Computed values

Formula, Case, Functional, Remark, Quadrupole coupling C_Q of ¹⁷O [MHz], Field-gradient asymmetry η
a-In-Ga-O (cation ratio In:Ga = 1:2), "O atom (bonded to 3 Ga; 2.96 Å from the defect) at an O vacancy holding two H (charge +2; as one H on metal and a hydroxyl; the missing O was bonded to 3 Ga; nearest metals Ga at 1.8 Å, Ga at 2.3 Å, Ga at 2.7 Å, Ga at 3.0 Å and Ga at 3.0 Å)", r²SCAN, such values missed their lab check; a learned potential made the glass, 6.52, 0.26